When IrLiNa2O4 in P2/m is calculated with r2SCAN shifted to the HSE06 gap, the long-wavelength refractive index is 2.21, the clamped-ion dielectric permittivity ε(∞) is 4.88, the refractive index at a wavelength of 589 nm is 2.42, the static electronic birefringence is 0.552, the birefringence at 589 nm is 0.787 and the optical absorption edge at 1 μm⁻¹ (direct transitions only) is 2.46 eV.
When AuCs6H5 in C2/m is calculated with r2SCAN+rVV10 shifted to the HSE06 gap, the long-wavelength refractive index is 1.81, the clamped-ion dielectric permittivity ε(∞) is 3.29, the refractive index at a wavelength of 589 nm is 1.91, the static electronic birefringence is 0.001, the birefringence at 589 nm is 0.002 and the Abbe number is 8.9.
We ran r2SCAN shifted to the HSE06 gap on NaCu3TiS4 in P-43m and found that its long-wavelength refractive index is 2.41, its clamped-ion dielectric permittivity ε(∞) is 5.79, its refractive index at a wavelength of 589 nm is 2.59, its Abbe number is 9.3, its optical absorption edge at 1 μm⁻¹ (direct transitions only) is 3.21 eV and its theoretical excess of the optical onset over the energy gap is 0.48 eV.
We ran r2SCAN shifted to the HSE06 gap on Hf2ON2 in P1 and found that its long-wavelength refractive index is 2.52, its clamped-ion dielectric permittivity ε(∞) is 6.35, its refractive index at a wavelength of 589 nm is 2.63, its static electronic birefringence is 0.142, its birefringence at 589 nm is 0.168 and its Abbe number is 18.